* PbO, nanosheet, in-plane uniaxial ε = +6%, ⊥ shortest lattice translation, other dimensions kept constant: hybrid DFT (HSE06) calculated energy gap 3.12 eV
* tetragonal perovskite PbTiO3, -0.75% [001] uniaxial strain: PBE0 calculated energy gap 3.92 eV
* Pd2CuIn (P-6m2, no. 187): PW91 calculated energy gap 0.00 eV
* MgLa2TiO6 (R-3, no. 148): DFT (PBEsol) calculated energy gap 3.25 eV